Simulation summary

reaction (Cp)* → cyclo[CCHCHCHCH]* + H* on Rh(111) precovered with 9.9 O per nm², slab area 1.01 × 10⁻¹⁴ cm² per cell
functional: harmonic transition-state theory on optB88-vdW//rev-vdW-DF2
remark: the same calculation in rev-vdW-DF2 missed its lab check on clean surfaces' barriers; the layer rearranges into a higher form than its reference, and a lower one may exist; the search may have missed a lower arrangement of the layer
log10 of the forward rate constant in s⁻¹ (200 °C): -1.6
log10 of the forward rate constant in s⁻¹ (300 °C): 1.1
log10 of the forward rate constant in s⁻¹ (400 °C): 3.0
log10 of the backward rate constant in s⁻¹ (300 °C, per site at unit coverages): 11.2